* intermetallic CoAl3 (#123), +0.8% biaxial strain in the (001) plane: LDA calculated energy gap 0.0 eV
* Zr4Se3S (#221): PET-OMat-S (machine-learned potential) minimum optical phonon frequency ω_min at the Γ point (imaginary modes negative) -168.5 1/cm
* PtNi3SiGe3 (Pm): PBE (remark: without LO-TO splitting) highest optical phonon frequency at Γ 383 1/cm
* Al2Ga6NP7 (#6): PBE+D3(BJ) effective mass of electrons 0.15 m₀
* BiSbGa2Te6, freestanding sheet, +3% biaxial strain in its plane: HSE06@PBE (remark: doubtful) ionization energy 5.4 eV
* FeCo2As2O9 (I4cm): PBE+U net magnetization 0.1 μ_B/atom
* MgCdNF (P3m1), +3% biaxial strain in the (0001) plane, other dimensions held: PBEsol (remark: without LO-TO splitting) highest optical phonon frequency at Γ 545 1/cm
* zirconium titanium niobium silicide ZrTi2NbSi8 (#38): PET-OMAD-S (machine-learned potential) (remark: without LO-TO splitting) highest optical phonon frequency at Γ 450 1/cm